DFT results

[DFT-PBE] ScInGa2O6 (R3), N substituting for O (site 2 of 2), 16.7% N: cell spin magnetic moment = 1 Bohr magnetons, largest single-site spin moment (m_max) = 0.281 Bohr magnetons
[WC] calcite (CaCO3), neutral calcium monovacancy, supercell size: 40 atoms: cell spin magnetic moment = 1.998 Bohr magnetons, largest single-site spin moment (m_max) = 0.145 Bohr magnetons
[MS2] trigonal WSSe (P-3m1), chlorine atom occupying a sulfur lattice site, 1 out of 8 (remark: doubtful): cell spin magnetic moment = 0.128 Bohr magnetons, largest single-site spin moment (m_max) = 0.033 Bohr magnetons
[DFT (r2SCAN)] tetragonal ordered Al0.5Ga0.5N (P-4m2), neutral gallium monovacancy, supercell size: 32 atoms (remark: doubtful: the cell, or its vacuum, may be too small for this result): cell spin magnetic moment = 1 Bohr magnetons, largest single-site spin moment (m_max) = 0.362 Bohr magnetons
[DFT-PBEsol] Si5GeN8 (Pm), C substituting for N (site 8 of 8), 12.5% C: cell spin magnetic moment = 0.989 Bohr magnetons, largest single-site spin moment (m_max) = 0.219 Bohr magnetons
[DFT-PBE] rutile MgF2, sulfur atom occupying a fluorine lattice site, (001)-oriented, in-plane biaxial strain of +1.5%, 1 of 16 sites doped: cell spin magnetic moment = 1 Bohr magnetons, largest single-site spin moment (m_max) = 0.526 Bohr magnetons
[DFT-PBEsol] trigonal InGa2Al3N6 (P3m1), cadmium atom occupying a gallium lattice site (site 1 of 2), 1 out of 6 (remark: doubtful): cell spin magnetic moment = 0.247 Bohr magnetons, largest single-site spin moment (m_max) = 0.044 Bohr magnetons
[DFT (r2SCAN)] Cs2PdCl4 (P4/mmm), neutral Cs vacancy, 28-atom cell: cell spin magnetic moment = 1 Bohr magnetons, largest single-site spin moment (m_max) = 0.144 Bohr magnetons